Calculated properties

1. Dy4Mg2ZrSiO12 (P-1, #2): r2SCAN meta-GGA bulk elastic modulus 174 GPa
2. strontium magnesium antimonide Sr2Mg2Sb3 (C2/m, #12): r2SCAN+rVV10 bulk elastic modulus 40 GPa
3. neodymium molybdenum oxide Nd2MoO6 (C2/c, #15): r2SCAN meta-GGA bulk elastic modulus 112 GPa
4. potassium chromium sulfide KCr3S3 (P6_3/m, #176): r2SCAN meta-GGA bulk elastic modulus 27 GPa
5. eta-carbide-type Zr4Pd2O: DFT (PBEsol) bulk elastic modulus 163 GPa
6. sodium tantalum nitride Na2TaN2 (P-3m1, #164): DFT (PBEsol) bulk elastic modulus 73 GPa
7. potassium calcium iodide KCaI3 (R3c, #161): r2SCAN meta-GGA bulk elastic modulus 17 GPa
8. sodium nickel oxide Na4NiO3 (Cc, #9): r2SCAN+U bulk elastic modulus 51 GPa
9. BaCaLa2O2F6 (P4mm, #99): r2SCAN meta-GGA bulk elastic modulus 92 GPa
10. ordered ZnTe0.75Se0.25 (P-43m, #215): r2SCAN+rVV10 bulk elastic modulus 55 GPa
11. MgAgAs-type HfNiSn: r2SCAN meta-GGA bulk elastic modulus 138 GPa
12. Cs4Te3SeS2 (P1): r2SCAN+rVV10 bulk elastic modulus 15 GPa